DFT results

We ran r²SCAN+rVV10 on an N atom (in C4H12N2Si; bonded to 2 C and Si; N-C 1.38 to 1.46 Å, N-Si 1.74 Å) of the adsorbed product of the step O-SiH(NMe2)2* + H → O-SiH(NMe2)(NMeCH2)* + H2 (earlier: SiH(NMe2)3 binds at O-H and loses NMe2 as HNMe2) on silanol-terminated SiO2 (α-cristobalite, (101) face) with 4.9 single ≡Si–OH sites per nm² (adsorption density 0.61 nm⁻²) (remark: the product may have lower forms) and found that its vertical position with respect to the top non-H surface atom prior to adsorption is 2.3 angstrom.

We ran r²SCAN+rVV10 on an F atom (in C4HF5, which has no bond to the surface; bonded to C; F-C 1.34 Å) of reacted hexafluorobutadiene (split into C4HF5 (with H from the slab, with no bond to the surface) and HF (with H from the slab, with no bond to the surface)) on TiN(111) with a mixed O/OH termination (O:OH = 2:1) filling all sites of the next N layer (adsorption density 1.08 nm⁻²) (remark: an idealized termination; other products may be lower) and found that its vertical position with respect to the top non-H surface atom prior to adsorption is 4.5 angstrom.

We ran r²SCAN+rVV10 on a Hf atom (in C9H17HfN2O3; bonded to 2 N and 3 C, and to 2 O of the surface) of the adsorbed product of the step O-Hf(C5H5)(NMe2)2* + O3 → O-Hf(NMe2)2(C5H5O3)* (earlier: HfCp(NMe2)3 binds at O-H and loses NMe2 as HNMe2) on OH-terminated m-HfO2(-111) (terminal OH: 2.3 nm⁻², bridging OH: 2.3 nm⁻²) (adsorption density 0.76 nm⁻²) (remark: the product may have lower forms) and found that its vertical position with respect to the top non-H surface atom prior to adsorption is 0.9 angstrom.

When a Cl atom (bonded to Si; Cl-Si 2.36 Å; one of 2 alike) of intact adsorbed SiMeCl3 on non-crystalline Al2O3 carrying 7.2 OH per nm² of surface (adsorption density 0.90 nm⁻²) is calculated with r²SCAN+rVV10 (remark: one small patch, and a learned potential made the glass; the surface is metastable, as it has a lower form; at best metastable, as a reacted form is lower; a bond of the surface opens), the vertical position with respect to the top non-H surface atom prior to adsorption is 0.4 angstrom.

When a Cl atom (bonded to Ta; Cl-Ta 2.27 Å) of intact adsorbed TaCl5 on pristine (010) facet of Pnma NiSi (smallest lattice constant b) (adsorption density 0.89 nm⁻²) is calculated with r²SCAN+rVV10 (remark: the thin slab distorts; the surface is metastable, as it has a lower form; at best metastable, as a reacted form is lower), the vertical position with respect to the top non-H surface atom prior to adsorption is 3.1 angstrom.

We ran r²SCAN+rVV10 on an F atom (bonded to Si of the surface; F-surface Si 1.60 Å) of reacted F2 (split into 2 × F (on Si)) on Cl-terminated Si(100)-(2×1) (one Cl per dimer atom) (adsorption density 0.85 nm⁻²) (remark: other products may be lower) and found that its vertical position with respect to the top non-H surface atom prior to adsorption is -0.2 angstrom.